We ran HSE06 hybrid DFT on Si2CN4 (space group Aea2) and found that its calculated minimum direct band gap is 5.864 eV and its orientationally averaged effective hole mass (harmonic average) is 1.873 m0. We ran r²SCAN+D3(BJ) on C7H3IN4 (space group P21) (at 1.5 GPa) (remark: doubtful) and found that its electron band mass is 4.53 m0.